PET-OMat-S (machine-learned potential) run on triclinic ordered Sn0.5Ge0.5Te0.5Se0.5 [P1, triclinic] finished: volume = 29 Å^3/atom
Tersoff (force field) run on cubic Si5C3 [P-43m, cubic] finished: volume = 13 Å^3/atom
DFT-PBEsol run on monoclinic ordered Sc0.4In0.2Al0.4N [C2/m, monoclinic] finished: CBM effective mass = 0.55 m0
PBE+D3(BJ) run on rhombohedral MoSSe [R3m, rhombohedral], As_S defect, at a (0001) biaxial strain of -3% (ordered structure's axes), site fraction 1/12 finished: lattice parameter a = 3.120 Å, lattice constant c = 18.45 Å, average distance from the dopant site to its 3 nearest neighbors = 2.515 Å, ΔV/V (per-atom volumes) = -1.506 %
DFT-PBE run on trigonal NiCo2Fe3 [P-3m1, trigonal], (11-20) surface, slab thickness = 4.0 Å finished: mean distance to the closest neighbouring atom = 2.377 Å, film thickness (nucleus to nucleus) = 2.110 Å, shortest interatomic distance = 2.370 Å
SCAN run on zinc-blende AlP, (110) surface, slab thickness = 9.7 Å (remark: doubtful: it includes the strain energy of another functional's geometry) finished: surface energy γ = 1.1 J/m2
DFT-PBE run on WS3 [P4/ncc], neutral W vacancy, 32-atom cell finished: calculated widest DOS gap near the Fermi level E_F = 0.318 eV, calculated energy of the lowest unoccupied state relative to the highest occupied state = 0.318 eV
DFT-PBEsol run on orthorhombic Na3P2NO6 [Imm2, orthorhombic] finished: static ε_r = 7
AM05 run on monoclinic CuNaBaO2 [C2/c, monoclinic] finished: CBM effective mass = 0.86 m0
DFT-HSE06 run on orthorhombic MgSiN2 [Pna21], (010) surface, 9.7 Å film finished: valence band maximum below the vacuum level = 6.4 eV
DFT-PBE run on orthorhombic AuPtLa2 [Amm2, orthorhombic], Sr_La defect (next to 3 Au and 4 Pt), x_Sr = 12.5% finished: density of states within about 0.4 eV of the Fermi energy = 0.774 states/eV per atom
DFT-PBEsol run on orthorhombic Sn4Cu [Ccce, orthorhombic], (110) surface, slab thickness = 8.3 Å finished: E_vac − E_F = 4.1 eV